Computed values

DFT (r2SCAN) predicts that the recoil ejection of HfCl from the surface of chlorine-modified monoclinic HfO2(-111) (formerly bare, O substituted by 2 Cl, 1.5 per nm²) (kick along the outward normal to the group HfCl as a whole with ligands that it shared with its neighbours, which has 6 Hf-O, 1 Hf-Cl and 1 Cl-Hf bonds to the surface and whose Hf lies 2.49 Å below the highest atom, 1.31 nm² cell at 0 K) has a mean Bader charge of the Cl bonded to it (before the kick) of -0.69 e, a mean Bader charge of the Hf bonded to it (before the kick) of 2.61 e and a mean Bader charge of the O bonded to it (before the kick) of -1.31 e.